Computed values

[r²SCAN] LaY3Pt8 [P3m1]: field gradient Vzz (La) = 0.40 ×10²¹ V/m², field gradient's asymmetry (La) = 0.00, quadrupole coupling size (La) = 2.00 MHz, highest NQR line (La) = 0.428 MHz
[r²SCAN] Ti2RuPt5 [Pbam]: states at the Fermi level per eV per atom of its element (Ti 3d) = 0.25, states at the Fermi level per eV per atom of its element (Ru 4d) = 1.03, states at the Fermi level per eV per atom of its element (Pt 5d) = 0.54
[r²SCAN] SmPdSb [P6_3/mmc]: resistivity times mean free path along worst axis = 94.5 ×10⁻¹⁶ Ω m²
[r²SCAN] Mg4PdAg3 [P4/mmm]: resistivity times mean free path along worst axis = 12.3 ×10⁻¹⁶ Ω m²